First-principles data

Q: What does HISS give for a-La2O3/a-HfO2 interface with a nearby oxygen vacancy (4-coordinated site (all La) in amorphous La2O3, 2.3 Å away from interface 1) (remark: one site in one model; not converged with the cell's size; the same calculation in HSE06 missed its lab check)?
A: The effective correlation energy U for defect charge q = -1 is 0.50 eV.

Q: What does r²SCAN+rVV10 give for the reaction SiH2(NEt2)2 → SiH2(NEt2)* + NEt2* (dissociative adsorption) on bare β-Si3N4(0001) (calculated in a cell of 1.50 square nanometers) (remark: not checked against measurements)?
A: The ΔE from the isolated reactants to the product at the lowest-energy site found is -4.77 eV.

Q: What does HSE06 give for the C_O-Hf_Al associate in corundum (alumina) (charge 0, spin 1/2, about C1 symmetry, nucleus: Al with 5 O at 1.83 to 2.09 Å and 1 C at 1.94 Å, 1.94 Å from the atom with the most spin)?
A: The ²⁷Al quadrupolar coupling constant is -12.3 MHz, the quadrupole asymmetry parameter is 0.38, the atomic spin population (Voronoi partitioning) is 0.010 electrons, the l = 0 projected spin population in the atom's PAW sphere is -0.003 electrons and the integrated d spin density inside the atomic PAW sphere is 0.004 electrons.

Task: estimate the r2SCAN result for a Ga atom (neighbours O at 1.88, 1.92, 1.97 and 2.05 Å; H at 1.63 Å; nearest metal Zn at 2.97 Å; 1.63 Å from the defect) at an O vacancy with one H 4.1 Å away (charge -1; as H on metal; the missing O was bonded to 2 Ga and 1 Zn; the metals nearest to the vacant site are In at 2.0 Å, In at 2.1 Å, In at 2.4 Å, Ga at 2.8 Å and Ga at 3.5 Å) in amorphous InGaZnO4 (remark: such values missed their lab check; a learned potential made the glass; it may ionize in a larger cell; metals trap two of the electrons, and in HSE06 such forms are almost never as stable as charge +1).
Answer: nuclear quadrupole coupling constant C_Q of ⁷¹Ga -25.5 MHz and η (EFG) 0.30

Q: What does detailed balance with unit sticking on rev-vdW-DF2 give for Al(N(CH3)2)2(EtC5H4) on an Al/Ru-terminated RuAl(110) slab (remark: this method missed its lab check on binding energies; an adsorbate's ring lies on the surface, and has nearly left its metal)?
A: The common logarithm of the desorption rate coefficient k_des in s⁻¹ at 200 °C is -21.7, the common logarithm of the desorption rate coefficient k_des in s⁻¹ at 300 °C is -13.9 and the common logarithm of the desorption rate coefficient k_des in s⁻¹ at 400 °C is -8.4.

Q: What does BEEF-vdW on rev-vdW-DF2 geometries give for an ordered monolayer of the thiol C11H25NS (R-SH → RS* + H*, R = 11-aminoundecyl, H* on a surface anion) on bare anatase TiO2(101) (5.17 molecules per nm², 2 per cell) (remark: this kind of calculation missed its lab check; such changes were mostly too negative; protons moved, so the layer isn't quite the equation's product)?
A: The work function change upon coating (vacuum level shift, no band bending) is -1.15 eV.

Task: estimate the r²SCAN+rVV10 result for the reaction Sb(CH3)3(g) → Sb(CH3)2* + CH3* (dissociative adsorption; Sb(CH3)2 goes to the Ge adatom and CH3 to the Ge rest atom) at an adatom and the nearest rest atom (bare Ge and bare Ge) on clean adatom-covered Ge(111)-(2×2) surface (cell cross-section 1.66 nm² parallel to the surface) (remark: its electronic state is in doubt).
Answer: zero-point correction to Ea from the adsorbed state -0.05 eV and ZPE correction to the transition state energy, referenced to the separated reactants -0.02 eV

Task: estimate the r2SCAN result for an O atom (bonded to 2 In and 2 Ga; to 3 In and 2 Ga without the defect; 3.50 Å from the defect) at an O vacancy holding one H (charge +1; as H on metal; the missing O was bonded to 2 In and 2 Ga; nearest metals Ga at 1.8 Å, Ga at 2.6 Å, In at 2.7 Å, Ga at 3.5 Å and Ga at 3.5 Å) in a-InGaO (In:Ga = 2:1) (remark: such values missed their lab check; a learned potential made the glass; includes a lasting rearrangement of the glass).
Answer: nuclear quadrupole coupling constant C_Q of ¹⁷O -3.78 MHz and η (EFG) 0.82

Task: estimate the r²SCAN on HSE06 geometries result for the Nb_Hf-V_O associate in monoclinic hafnium oxide (charge -2, spin 1/2, on the O site with 4 Hf at a mean 2.20 Å, about C1 symmetry, nucleus: O with 2 Hf at 2.01 to 2.02 Å and 1 Nb at 2.08 Å, 2.08 Å from the atom with the most spin).
Answer: atomic spin population (Voronoi partitioning) 0.048 electrons

Task: estimate the ωB97M-V//r²SCAN+rVV10 result for the reaction Mn(Me2amd)2* → Mn vacancy + Mn(Me2amd)2(g) (Me2amd = N,N'-dimethylacetamidinate) at a top Mn atom (originally bonded to 5 Cl) on (10-14)-oriented MnCl2 surface (simulation cell with a 1.58 nm² cross-section parallel to the surface) (remark: not checked against measurements).
Answer: ΔE_des of the etch product 3.22 eV

Task: estimate the rev-vdW-DF2 result for Al(CH3)3 adsorbed on Al-terminated Al3Ti(110) precovered with 10.0 Cl per nm² (1.4 nm² cell) (remark: this method missed its lab check on clean surfaces; the surface itself rearranges; the layer has a lower arrangement that the search missed; may include a further rebuilding of the surface).
Answer: E_ads (negative if bound) -0.56 eV

Q: What does r²SCAN+rVV10 give for the band of the Al-N stretch of N bonded to Al and two C (one mode per cell) at the reacting site after the step Hf(NMe2)4 → Hf(NMe2)3* + NMe2* on bare AlN(10-10) (0.9 nm² cell) (remark: the product may have lower forms)?
A: The average length of the stretching bonds is 1.889 Å and the Cartesian spring constant between the bonded atoms along the internuclear axis is 10.6 eV/Å².

Q: What does TASK on r²SCAN geometries give for ZnO:Nb (P6₃mc) with [Nb] = 5.9×10²⁰ cm⁻³ (1.39% of Zn sites) (periodic array of neutral dopants, undoped r2SCAN lattice, site symmetry m, no SOC) (remark: not checked against measurements; another form is close in energy, and other methods may prefer it)?
A: The rms electron–impurity matrix element times supercell volume at momentum transfer 0.40 Å⁻¹, 0.54 eV from the band edge is 26 eV Å³.

Q: What does r2SCAN give for the B_C-P_Si associate in 3C-silicon carbide (3C polytype, charge 0, C3v symmetry, atom: the defect's P, with 3 C and 1 B as neighbours)?
A: The Einstein frequency along the stiffest axis (all other atoms fixed) is 528 cm^-1, the single-atom vibrational frequency along the axis of intermediate stiffness with all other atoms frozen is 490 cm^-1 and the single-atom vibrational frequency in the softest direction with all other atoms frozen is 490 cm^-1.

Task: estimate the B3LYP-D4/C-PCM with no outer waters result for aqueous [Pb(SO4)(OH)(H2O)]⁻ (distorted trigonal pyramidal, singlet, ligand bound by 1 sulfuryl O; ligand, in any protonation state: sulfate).
Answer: O–H distance for the bond involving the most positive hydrogen atom 0.971 Å, ZPE 140.9 kJ mol⁻¹ and number of atoms coordinated to Pb 3

Task: estimate the PW6B95-D3(BJ)//ωB97X-D3(BJ) result for the gas-phase ligand transfer Co(acac)2 + BCl3 -> Co(acac)Cl + BCl2OC(CH3)(CHC(CH3)(O)) (acac: acetylacetonate) (remark: not checked against measurements).
Answer: ΔH_rxn at 298 K -57.3 kJ mol⁻¹

Task: estimate the ωB97M-V/SMD//B3LYP-D4 result for Si–N bond cleavage by aqueous HF2⁻ in the silicon nitride cluster model Si(OH)3-NH2 (no further explicit solvent waters, etchant at 1 M, associative pathway) (remark: this method missed its lab check; with so few waters the separated reactants lie too high, so the etchant seems too reactive).
Answer: G_rel of the product complex (25 °C, reference: infinitely separated reactants) -35.3 kJ mol⁻¹

Q: What does rev-vdW-DF2 give for Al(CH3)2Cl adsorbed on Al-terminated D023-ZrAl3(110) (remark: this method missed its lab check; some starts fell apart, so it may be short-lived)?
A: The E_ads (negative if bound) is -1.46 eV and the E_f (vs. Al(s), CH4(g), HCl(g), H2(g)) is -1.32 eV.

Q: What does PBEsol on HSE06 geometries give for vanadium (V, which isn't a vacancy) on Si's site in Si2N2O (Cmc21) (charge -2, spin 3/2, about C1 symmetry, nucleus: Si with 1 O at 1.64 Å and 3 N at 1.65 to 1.75 Å, 3.06 Å from the atom with the most spin)?
A: The atomic spin population (Voronoi partitioning) is 0.012 electrons.

Task: estimate the RPBE result for a 5-atom Zn cluster on Ru(0001), with a full layer of H in fcc hollows (unreacted with the surface) (remark: the same calculation in r2SCAN+rVV10 missed its lab check; a larger cell may hold a lower, longer shape).
Answer: energy of the non-flat (heaped or upright) geometry referenced to the flat-lying geometry -0.03 eV

Task: estimate the r²SCAN+rVV10//rev-vdW-DF2 result for SiOCH3 on ZrSi2(021) (axes c < a < b), Si termination (remark: the same calculation in rev-vdW-DF2 missed its lab check).
Answer: E_f (vs. CH4(g), H2O(g), SiH4(g), H2(g)) -0.50 eV

Q: What does r²SCAN-D4/SMD//B3LYP-D4 give for the aqueous cleavage of the Si-Ge bond of SiH2-Ge on an edge of a ten-atom cage cut from silicon and capped with H, as on a (100) face, with Si elsewhere (a cluster model of SiGe) by F⁻ (3 further explicit waters, etchant at 1 mol/L, associative path) (remark: this method missed its lab check)?
A: The free energy of the pre-reaction complex with respect to the isolated reactants at 25 °C is 29.8 kJ mol⁻¹, the Gibbs free energy of the first transition state (Si-F bond formation) relative to the separated reactants at 25 °C is 51.2 kJ mol⁻¹, the relative Gibbs energy of intermediate 1 (adduct, 25 °C, separated reactants = 0) is 38.1 kJ mol⁻¹, the free energy of intermediate 2, with the bond cleaved and a new group on the centre, relative to the isolated reactants at 25 °C is 46.8 kJ mol⁻¹, the free energy of the third transition state (Si–O bond forming, hydrogen transfer) with respect to the isolated reactants at 25 °C is 77.6 kJ mol⁻¹ and the G_rel of the product complex (25 °C, reference: infinitely separated reactants) is 4.5 kJ mol⁻¹.

Q: What does B3LYP-D4/C-PCM give for H3PO4-mediated Sc–O bond scission in the Sc2O3 model cluster Sc(OH)F(H2O)-OSc(OH)2(H2O) in water (3 additional explicit water molecules, 1 M etchant, pathway in which the metal first binds the incoming group) (remark: this method missed its lab check; the metal has fewer neighbors than in many solids, so may react far more easily than its film; the metal may hold too few waters; ωB97M-V's barriers on metals are below measured ones; forms with a further bridge, which can be much lower, were left out)?
A: The ΔG at 25 °C from the lower to the upper of the two points defining the ωB97M-V barrier is 58.2 kJ mol⁻¹.

Q: What does r2SCAN give for DB_As (back bonds to two Ga) near the interface between Al2O3 and (001)-oriented GaAs with As termination (0.7 Å into the GaAs from interface 1, the upper As-terminated (001) face of GaAs against Al2O3, total charge 0, reaction: As• + H2 → As-H + H) (remark: one path at one site in one model; not checked against measurements)?
A: The E(separated products) − E(separated reactants) is 1.79 eV.

Task: estimate the HSE06 result for Mo on In's site next to a vacancy of In in bixbyite In2O3 (Ia-3) (charge +1, spin 1/2, on the In site with 6 O at a mean 2.18 Å and the In site with 6 O at a mean 2.19 Å, about C1 symmetry, nucleus: In with 6 O at 2.11 to 2.27 Å, 2.22 Å from the atom with the most spin) (remark: this charge is never the stable one; the sign means little, as η is near 1).
Answer: quadrupolar coupling constant CQ of ¹¹⁵In 188 MHz and quadrupole asymmetry parameter 0.98

Task: estimate the PBEsol ΔSCF on r²SCAN+rVV10 geometries result for a C atom (in C10H10O3Sc; bonded to H and 2 C; C-C 1.35 to 1.47 Å) of the adsorbed product of the step O-Sc(C5H5)2* + O3 → O-Sc(C5H5)(C5H5O3)* (earlier: ScCp3 binds at O-H and loses Cp as CpH) on α-cristobalite SiO2(101) with 4.9 single silanols per nm² (coverage 0.61 per nm²) (remark: not checked against measurements; the product may have lower forms).
Answer: core-level C 1s binding-energy shift (relative to C bonded to H, 2 C and Sc in gaseous ScCp3) 0.19 eV

Task: estimate the r2SCAN result for an O atom (bonded to 3 In and 1 Zn; to 2 In and 1 Zn without the defect; 3.25 Å from the defect) at an O vacancy (charge +2; the missing O was bonded to 3 In and 1 Zn; nearest metals Zn at 1.3 Å, In at 2.3 Å, In at 2.4 Å, In at 2.9 Å and Zn at 3.2 Å) in a-InZnO (In:Zn = 5:1) (remark: such values missed their lab check; a learned potential made the glass; includes a lasting rearrangement of the glass).
Answer: nuclear quadrupole coupling constant C_Q of ¹⁷O -3.43 MHz and η (EFG) 0.42

Q: What does PBE0-D3(BJ)//ωB97X-D3(BJ) give for the pre-reaction complex of the gas-phase oxidative addition RhCl(CO)2 + H2S → RhH(SH)Cl(CO)2 (2S+1 = 1) (remark: not checked against measurements)?
A: The H_rel (298 K, separated reactants as zero) is -112.1 kJ mol⁻¹.

Task: estimate the HSE06 result for interstitial Ru in Al2SbAs (P-4m2) (an ordered alloy) (remark: a lower state may be missing; this method missed its lab check on levels).
Answer: E_ZPL (hole capture, initial charge 0) 0.77 eV, relaxation energy E_rel (hole capture, initial charge 0) 0.16 eV, ⟨ħω⟩ (h⁺ capture, initial q = 0) 26 meV, HR factor S, lower limit (h⁺ capture, charge state 0) 6.2, classical hole capture barrier (q = 0) 0.57 eV and emission maximum assuming radiative hole capture by a center of charge 0 0.60 eV

In the lab, TiN (Fm-3m) shows a work function of 3.75 eV.
Task: estimate the PBEsol result for the (112) surface of TiN (Fm-3m) (unreconstructed, vicinal to Ti-ended (111), lowest-energy edge termination in PBEsol at midway chemical potentials, whose least coordinated atom is N with 3 neighbours, with 1.3 more N atoms per period than the crystal and its terraces would have) (remark: not checked against measurements).
Answer: WF 3.90 eV

Q: What does LDA + Kubo-Greenwood on PBEsol geometries give for randomly distributed Ge_Mo substitutional defects in Mo (molybdenum) (Im-3m, No. 229) (defect-to-lattice-site ratio 6.0:100, frozen ions, orientationally averaged)?
A: The residual resistivity ρ0 is 43.9 micro-ohm cm and the residual resistivity per unit defect concentration is 7.3 μΩ cm per % of sites.

Task: estimate the DD-r²SCAN result for Co_Ti in tetragonal strontium titanate (I4/mcm, No. 140) (net spin moment: 4 μB for charge -1, 3 μB for charge -2) (remark: depends on the cell's size; may include a distortion of the host itself; such values missed their lab check).
Answer: Franck–Condon energy EFC in final charge state -1, from the ground-state geometry of initial charge state -2 0.92 eV, Huang–Rhys factor on the q = -1 potential energy surface, starting from the q = -2 structure 18, accepting-mode phonon energy ħΩ for charge state -1, along the -1/-2 configuration coordinate 40 meV, Franck–Condon energy EFC in final charge state -2, from the ground-state geometry of initial charge state -1 1.00 eV, Huang–Rhys factor on the q = -2 potential energy surface, starting from the q = -1 structure 19 and accepting-mode phonon energy ħΩ for charge state -2, along the -1/-2 configuration coordinate 44 meV